First-principles data

formula	symmetry	functional	remark	result	experiment
Co9AgCu2	P-1	DFT-r2SCAN	-	density of states within about 0.4 eV of the Fermi energy 0.802 states/eV per atom; spin polarization ratio near the Fermi energy -68.30 %; maximum spin magnetic moment on a single atom 1.975 Bohr magnetons	-
Ag2CdSiSe2Te2	Cm	TM	doubtful: it includes the strain energy of another functional's geometry	formation enthalpy -0.15 eV/atom	-
IrCoNi2Al4	I4mm	DFT-PBEsol	-	formation enthalpy -0.70 eV/atom	-
Fe2Ni12GaGe	I4/mmm	DFT-r2SCAN	doubtful: it includes the strain energy of another functional's geometry	formation enthalpy -0.19 eV/atom	-
trigonal ordered Rb$_{0.5}$Na$_{0.5}$AgTe	No. 164	PET-MAD-S 1.6 (machine-learned potential)	without LO-TO splitting	maximum zone-center phonon frequency (no LO-TO splitting) 154 cm⁻¹	-
orthorhombic Zr$_2$PdSi$_2$	No. 71	DFT-PBEsol	-	atomic volume 16.6 A^3/atom	-
Be2SnPbPAs3	P1	PET-OMat-S (machine-learned potential)	-	formation enthalpy -0.11 eV/atom	-
orthorhombic FeCo$_2$Ir$_2$ZnGa$_2$	No. 42	DFT-PBEsol	-	formation enthalpy -0.25 eV/atom	-
cubic Ti$_2$O$_3$	No. 206	MACE-MPA-0 (machine-learned potential)	-	G$_{VRH}$ 36.35 GPa; VRH Young's modulus 101.6 GPa; elastic stiffness coefficient c$_{11}$ 211.9 GPa; elastic stiffness coefficient c$_{12}$ 143.3 GPa; elastic stiffness coefficient c$_{44}$ 37.77 GPa; Poisson's ratio (Voigt–Reuss–Hill average) 0.398	Ti2O3 (α-Al2O3 type, R-3c): shear modulus 94.51 GPa (296 K, Hill average of single-crystal constants, ultrasonic pulse), Poisson's ratio 0.302 (296 K, Hill average of single-crystal constants, ultrasonic pulse)
cubic MgScPdNi	No. 216	PET-OMat-S (machine-learned potential)	-	bulk modulus B$_0$ 102 GPa	-
trigonal PbZn$_5$Te$_6$	No. 156	GLLB-SC	-	conduction-band effective mass 0.65 m_e	-
Pt5ZnAl2	Cmmm	r2SCAN+rVV10	-	density of states within about 0.2 eV of the Fermi energy 0.157 states/eV per atom	-